DFT results

potassium vanadium trioxide (KVO₃) (Pbcm), (100) surface, terminated by K over O, from the bulk band edges / r2SCAN / ionization potential (IP) 5.35 eV
(001) anti-Ruddlesden-Popper Bi₂Ba₄O surface, terminated by Ba over Bi, from the bulk band edges / r2SCAN+rVV10 / ionization potential (IP) 3.57 eV
(201̄) Y₂Si₉B₃₆C surface (Cm), terminated by a half layer of Y over Si₃B₃C, from the bulk band edges / HSE06 / ionization potential (IP) 5.27 eV
Zn5TeSe4 (I-4m2), (001) surface, ending in half a plane of Zn over Se, Zn, Se, Zn, Se, Zn and Se, from the bulk band edges / HSE06 / ionization potential (IP) 5.66 eV
(101̄1) Sr₆CaSnB₆O₁₈ surface (R3̄), terminated by O over B, from the bulk band edges / HSE06 / ionization potential (IP) 7.54 eV
(011̄) RhSrF₆ surface (P1̄), terminated by F over F and F, from the bulk band edges / r2SCAN / ionization potential (IP) 7.93 eV
uranyl dihydroxide (UO₂(OH)₂) (Cmce), (010) surface, terminated by OH over O, from the bulk band edges / r2SCAN+rVV10 / ionization potential (IP) 6.94 eV
(110) Ga₂Ag₂Te₃Se surface (C2), terminated by Ag over Te, from the bulk band edges / r2SCAN+rVV10 / ionization potential (IP) 5.02 eV
Ge3TeSe2 (P3m1), (10-10) surface, ending in half a plane of GeTe over GeSe, from the bulk band edges / HSE06 / ionization potential (IP) 4.72 eV
(112̄0) CuLuO₂ surface (P6₃/mmc), terminated by CuLuO2 over CuLuO2, from the bulk band edges / r2SCAN / ionization potential (IP) 4.34 eV
(001) Sn₃GeO₅ surface (P2₁), terminated by a half layer of Sn over Sn, from the bulk band edges / HSE06 / ionization potential (IP) 4.96 eV
La3ZnAlS7 (P63), (0001) surface, ending in Al over 3 S (out of 4 S) and Zn, from the bulk band edges / HSE06 / ionization potential (IP) 6.63 eV